Simulation summary

The Al_Ga-Si_Ga complex in ZnGaInO4 (space group P2/m) (Ga and Zn ordered in rows, charge +1, atom: O with 1 Si at 1.63 Å and 2 Zn at 2.02 to 2.03 Å, 1.6 Å from the defect) was studied in r2SCAN ΔSCF (remark: such values missed their lab check), where its core-level O 1s binding-energy shift (relative to the same site in the perfect crystal) equals 0.90 eV, its core-level O 1s binding-energy shift (relative to the mean over O's sites in the perfect crystal) equals 0.98 eV, its initial-state part of the O 1s shift (relative to the same site in the perfect crystal) equals 0.45 eV and its final-state (screening) part of the O 1s shift (relative to the same site in the perfect crystal) equals 0.45 eV.
Within HSE06 ΔSCF on r2SCAN+rVV10 geometries, an O atom (in a molecule with no bond to the surface; bonded to H and S; donating an H bond to O) of intact adsorbed MeSO3H on SiO2 (amorphous, 4.1 surface OH per nm²) (surface concentration Γ = 0.69 nm⁻²) (remark: not checked against measurements; one small patch, and a learned potential made the glass; the surface is metastable, as it has a lower form) is found to have a core-level O 1s binding-energy shift (relative to O bonded to H and S in gaseous MeSO3H) of -1.15 eV.